DFT results

crystal	system	theory	remark	shortest bond length Ti-Si [Å]	longest bond length Ti-Si [Å]	bond length Ti-N (to the adsorbate) [Å]
clean (001)-oriented C54 TiSi₂ surface	surface Ti atom (bonded to 8 Si, and to N of the adsorbate; 0.1 Å above the adsorbate-free surface's top heavy atom) beside reacted HfCp(NMe2)3 (split into C6H18HfN3 (on Si and Ti) and C5H5 (on Ti)), coverage = 0.64/nm2	r²SCAN+rVV10	the thin slab distorts; the surface is metastable, as it has a lower form; other products may be lower	2.56	2.84	2.21